formula; symmetry; system; theory; result
luzonite-type In₀.₂₅Ga₀.₇₅P; -; electron transport; PBEsol on HSE06 bands; "m*_DOS (all valleys, 300 K) 0.16 m_e; effective density of states N_eff at 300 K 0.16 ×10¹⁹ per cm³; calculated Seebeck coefficient S at 300 K and 1 × 10¹⁸ cm⁻³ -210 μV/K; modeled maximum power factor at 300 K 12 μW/(cm K²); ε_inf 9.20; static relative permittivity 11.5"
Mg3HgSe4; P-43m; -; r2SCAN+rVV10 and r2SCAN; "frequency of the most intense IR-active phonon 282 cm^-1; absolute infrared intensity of the most intense band 1699 km/mol; summed IR intensity ΣI_IR 2089 km/mol; highest polar LO phonon frequency 329 cm^-1"